* tetragonal BaCaTi2O6 in P4/mmm: DFT-PBE (remark: doubtful) direction-averaged hole mass m_h (harmonic mean) 1.218 m_e
* rhombohedral KAsGeO in R3m: DFT-PBEsol direction-averaged hole mass m_h (harmonic mean) 0.944 m_e
* monoclinic W4SSe6Te in Cm, ε_biax = -2.25% in the (100) plane: GFN1-xTB (tight binding) direction-averaged hole mass m_h (harmonic mean) 0.802 m_e, energy difference ΔE with respect to the unstrained lattice 12.05 meV per atom, mean in-plane stress σ_∥ (positive = tensile) -4.825 GPa
* TaNbO5 in Pm, -3% uniaxial strain along [001]: DFT-PBE direction-averaged hole mass m_h (harmonic mean) 1.991 m_e, energy difference ΔE with respect to the unstrained lattice 5.430 meV per atom, σ (uniaxial, tension positive) -3.780 GPa